Calculated properties

* bare (100)-oriented silicon surface with asymmetric dimers in a primitive (2×2) pattern, surface Si atom (bonded to 3 Si, and to Ti of the adsorbate; 0.3 Å below the adsorbate-free surface's top heavy atom; one of 2 alike) beside reacted TiI4 (split into I3Ti (on Si) and I (on Si)), surface concentration Γ = 0.85 nm⁻²: HSE06 ΔSCF on r2SCAN+rVV10 geometries (remark: its lab check passed, but had no case like this; other products may be lower) EB(Si 2p3/2) (adsorbate-free surface E_vac = 0, calibrated to one experimental line) 104.08 eV, XPS chemical shift of Si 2p3/2 from the substrate component -0.22 eV
* low-cristobalite SiO2 (101) facet terminated by single silanols at 4.9/nm², Si atom (in C3H7Cl2Si; bonded to C and 2 Cl, and to O of the surface) of the adsorbed product of the step O-H* + Si(nPr)Cl3 → O-Si(nPr)Cl2* + HCl, surface concentration Γ = 0.61 nm⁻²: r2SCAN ΔSCF on r2SCAN+rVV10 geometries (remark: its lab check passed, but had no case like this; the product may have lower forms) EB(Si 2p3/2) (adsorbate-free surface E_vac = 0, calibrated to one experimental line) 108.50 eV, XPS chemical shift of Si 2p3/2 from the substrate component -0.15 eV, Si 2p3/2 CLS in the initial-state approximation, relative to the substrate peak 0.28 eV, final-state contribution to the Si 2p3/2 core-level shift relative to the substrate peak -0.43 eV